DFT results

HSE06 gives F-decorated O vacancy near the interface of amorphous HfO<sub>2</sub> on amorphous Al<sub>2</sub>O<sub>3</sub> (0.9 angstroms inside the HfO<sub>2</sub> (amorphous) from interface 1) (remark: one site in one model; the defect moves or rebonds away from this site; a lower structure may be missing; not checked against measurements) a passivation reaction energy (negative if exothermic) exchanging atoms with F2 molecules (Fermi level at mid-gap of amorphous HfO2) of -4.18 eV and a passivation reaction energy (negative if exothermic) from HF, releasing 1/2 H2 (Fermi level at mid-gap of amorphous HfO2) of -1.28 eV.
r2SCAN predicts that the oxygen vacancy with an added fluorine atom near the interface of monoclinic HfO<sub>2</sub>(001) deposited on amorphous SiO<sub>2</sub> (z = 0.5 Å into m-HfO<sub>2</sub>, with z = 0 at interface 2) (remark: one site in one model; includes a wider rearrangement of the stack; not checked against measurements) has a passivation reaction energy (negative if exothermic) exchanging atoms with F2 molecules (Fermi level at mid-gap of monoclinic HfO2) of -5.55 eV and a passivation reaction energy (negative if exothermic) from HF, releasing 1/2 H2 (Fermi level at mid-gap of monoclinic HfO2) of -2.73 eV.
HSE06 gives nitrogen on the oxygen site with added fluorine near the interface of a-SiO<sub>2</sub> on a-InGaZnO<sub>4</sub> (3.0 angstroms inside the InGaZnO<sub>4</sub> (amorphous) from interface 1) (remark: one site in one model; includes a wider rearrangement of the stack; an unsure charge correction; its depth differs with its charge; not checked against measurements) a passivation reaction energy (negative if exothermic) exchanging atoms with F2 molecules (Fermi level at mid-gap of amorphous InGaZnO4) of -2.27 eV and a passivation reaction energy (negative if exothermic) from HF, releasing 1/2 H2 (Fermi level at mid-gap of amorphous InGaZnO4) of 0.64 eV.
r2SCAN predicts that an O vacancy with added 2 F near the interface of HfO2/SiO2 on Si(001) (model 2) (0.0 Å beneath the top (001) surface of Si in contact with SiO<sub>2</sub>, interface 1) (remark: one site in one model; not checked against measurements) has a passivation reaction energy (negative if exothermic) exchanging atoms with F2 molecules (Fermi level at mid-gap of Si) of -8.21 eV and a passivation reaction energy (negative if exothermic) from 2 HF, releasing H2 (Fermi level at mid-gap of Si) of -2.58 eV.
HISS gives a nitrogen dangling bond with two Ga neighbours and one Al neighbour plus an added F atom, near the interface of SiO<sub>2</sub> grown on the polar faces of Al<sub>0.25</sub>Ga<sub>0.75</sub>N (1.1 Å deep in Al<sub>0.25</sub>Ga<sub>0.75</sub>N, interface 2, N-face (000-1) Al<sub>0.25</sub>Ga<sub>0.75</sub>N/SiO<sub>2</sub>) (remark: one site in one model; the site was built around H, so may be tight; a lower structure may be missing; not checked against measurements) a passivation reaction energy (negative if exothermic) exchanging atoms with F2 molecules (Fermi level at mid-gap of Al0.25Ga0.75N) of -1.30 eV and a passivation reaction energy (negative if exothermic) from HF, releasing 1/2 H2 (Fermi level at mid-gap of Al0.25Ga0.75N) of 1.74 eV.
HSE06 predicts that the F-decorated V_O near the interface of SiO<sub>2</sub> on relaxed (unstrained) Si<sub>0.5</sub>Ge<sub>0.5</sub>(001) (0.0 angstroms inside the SiO<sub>2</sub> (amorphous) from interface 1) (remark: one site in one model; not checked against measurements) has a passivation reaction energy (negative if exothermic) exchanging atoms with F2 molecules (Fermi level at mid-gap of Si0.5Ge0.5) of -2.93 eV and a passivation reaction energy (negative if exothermic) from HF, releasing 1/2 H2 (Fermi level at mid-gap of Si0.5Ge0.5) of -0.02 eV.
r2SCAN gives a •N≡Ga3 dangling bond with an added F, near the interface of Al<sub>2</sub>SiO<sub>5</sub> on GaN(0001) (1.2 Å deep in GaN, interface 2, N-face (000-1) GaN/Al<sub>2</sub>SiO<sub>5</sub>) (remark: one site in one model; the site was built around H, so may be tight; a lower structure may be missing; the passivant doesn't stay bonded at the defect; the defect moves or rebonds away from this site; its depth differs with its charge; not checked against measurements) a passivation reaction energy (negative if exothermic) exchanging atoms with F2 molecules (Fermi level at mid-gap of GaN) of -2.92 eV and a passivation reaction energy (negative if exothermic) from HF, releasing 1/2 H2 (Fermi level at mid-gap of GaN) of -0.10 eV.
r2SCAN gives an O vacancy with added F near the interface of SiO2 on Si(001) (model 3) (0.3 Å into the Si from interface 1) (remark: one site in one model; not checked against measurements) a passivation reaction energy (negative if exothermic) exchanging atoms with F2 molecules (Fermi level at mid-gap of Si) of -3.89 eV and a passivation reaction energy (negative if exothermic) from HF, releasing 1/2 H2 (Fermi level at mid-gap of Si) of -1.08 eV.
HSE06 gives a near-interface V_N–F defect in the Al<sub>2</sub>O<sub>3</sub>/Al<sub>0.25</sub>Ga<sub>0.75</sub>N(0001) stack (1.5 Å deep in Al<sub>0.25</sub>Ga<sub>0.75</sub>N, interface 1, Ga-face (0001) Al<sub>0.25</sub>Ga<sub>0.75</sub>N/Al<sub>2</sub>O<sub>3</sub>) (remark: one site in one model; the defect moves or rebonds away from this site; not checked against measurements) a passivation reaction energy (negative if exothermic) exchanging atoms with F2 molecules (Fermi level at mid-gap of Al0.25Ga0.75N) of -3.47 eV and a passivation reaction energy (negative if exothermic) from HF, releasing 1/2 H2 (Fermi level at mid-gap of Al0.25Ga0.75N) of -0.56 eV.
r2SCAN predicts that F-decorated O vacancy near the interface of amorphous ZrO<sub>2</sub> on amorphous Al<sub>2</sub>O<sub>3</sub> (5.2 angstroms inside the Al<sub>2</sub>O<sub>3</sub> (amorphous) from interface 1) (remark: one site in one model; a nearby site is lower; a lower state of another sort isn't counted; not checked against measurements) has a passivation reaction energy (negative if exothermic) exchanging atoms with F2 molecules (Fermi level at mid-gap of amorphous ZrO2) of -6.37 eV and a passivation reaction energy (negative if exothermic) from HF, releasing 1/2 H2 (Fermi level at mid-gap of amorphous ZrO2) of -3.56 eV.
HSE06 predicts that the oxygen-vacancy–fluorine complex near the interface of a-SiO<sub>2</sub>-capped β-Ga<sub>2</sub>O<sub>3</sub>(-201) (1.0 Å on the β-Ga<sub>2</sub>O<sub>3</sub> side of interface 1) (remark: one site in one model; not checked against measurements) has a passivation reaction energy (negative if exothermic) exchanging atoms with F2 molecules (Fermi level at mid-gap of β-Ga2O3) of -4.09 eV and a passivation reaction energy (negative if exothermic) from HF, releasing 1/2 H2 (Fermi level at mid-gap of β-Ga2O3) of -1.19 eV.
r2SCAN gives nitrogen on the oxygen site with added fluorine near the interface of a-HfO<sub>2</sub> on a-In<sub>2</sub>O<sub>3</sub> (0.6 angstroms inside the In<sub>2</sub>O<sub>3</sub> (amorphous) from interface 1) (remark: one site in one model; includes a wider rearrangement of the stack; an unsure charge correction; the defect moves or rebonds away from this site; its depth differs with its charge; not checked against measurements) a passivation reaction energy (negative if exothermic) exchanging atoms with F2 molecules (Fermi level at mid-gap of amorphous In2O3) of -2.86 eV and a passivation reaction energy (negative if exothermic) from HF, releasing 1/2 H2 (Fermi level at mid-gap of amorphous In2O3) of -0.04 eV.